Compound	Symmetry	System	Theory	Result
Li₃LaTi₂Nb₂O₁₂	Pn-3	-	HSE06	ΔEf -2.9 eV per atom
CsCu₃S₃	Pm-3n	-	r²SCAN	B0 70 GPa
Ti2NbO	Cmmm	-	r²SCAN+rVV10	ΔEf -1.5 eV per atom
Hf2ZrB4	Immm	-	r²SCAN	net magnetic moment μ 0.0 Bohr magnetons per atom
Al₄GeSiTe₂	I-4	-	r²SCAN+rVV10	net magnetic moment μ 0.0 Bohr magnetons per atom
Lu₃BiMo₂O₁₂	P2/c	-	r²SCAN+U	V/N 12 Å³ per atom
AgPa₃N₄S₂	I-4m2	-	HSE06	high-frequency relative permittivity 9.05; lowest optical phonon frequency at Γ 47 1/cm; highest zone-centre vibrational frequency including the LO shift 707 1/cm
Sn₆GeAs₇	R-3	-	r²SCAN	ΔEf 0.0 eV per atom
Li₅Cu₃Ti₄O₁₂	C2/m	-	r²SCAN+U	ΔEf -2.5 eV per atom
CaSi₂C₂	R-3m	-	HSE06	ΔEf -0.2 eV per atom
Ga₂Te	P4₂/ncm	-	r²SCANh	ε(0) 14
CuGeSiAs3	Cc	-	HSE06	V/N 21 Å³ per atom
BiMgCdAlTe₂	R3m	-	HSE06	calculated Eg (direct) 0.99 eV
YWB₄	P6/mmm	-	r²SCAN	net magnetic moment μ 0.0 Bohr magnetons per atom
Li6SrBi2Te	R3m	-	HSE06+D3	calculated bandgap energy 1.2 eV
BeTe	P6₃mc	-	r²SCAN+rVV10	lattice thermal conductivity along the most conductive direction at 300 K (BTE, r2SCAN) 62.94 W/m·K
AgCuHgGaS₄	I-4	wavelength: 1064, thickness: 10	r²SCAN	absolute reflectance anisotropy between polarizations at 1064 nm 7 points
ordered Ga₁.₅Al₀.₅O₃	P-1	-	r²SCAN	density 5.41 g/cc; E_hull (compound itself excluded from the hull) 6 meV atom⁻¹; atomization energy per atom 5.27 eV per atom
LaSiP₃	Pna2₁	-	r²SCAN	density 3.90 g/cc; E_hull (compound itself excluded from the hull) -22 meV atom⁻¹; atomization energy per atom 4.62 eV per atom
RhIrWO₆	P321	-	r²SCAN+U	ΔEf -1.4 eV per atom
RaNbO₃	P6₃/mmc	-	r²SCAN	shear modulus G 66 GPa; modulus of elasticity in tension 169 GPa
BeP2	P21/c	carriers: electrons	PBEsol, with HSE06's band energies	electron mobility μe along the most favorable axis, from full electron–phonon matrix elements 840 cm²/Vs; electron weighted mobility μw (mobility × DOS mass^(3/2)) 480 cm²/Vs; electron momentum scattering time 120 fs; magnitude of the thermoelectric power α for electron doping of 10¹⁸ cm⁻³ within that model 440 uV/K; acoustic-mode share of the resistance to electron transport, to the nearest 5 percent 10 %; DOS effective mass m*d of electrons with HSE06 band energies 1.11 m_e
AgGaGeSiP₄	I-4	-	r²SCAN	density 4.16 g/cc; E_hull (compound itself excluded from the hull) 15 meV atom⁻¹; atomization energy per atom 3.67 eV per atom
PtGeS	Pca2₁	temperature: 300	HSE06	HSE06 lattice thermal conductivity κ_lat in the c direction at 300 K from the phonon Boltzmann equation 31.31 W/m·K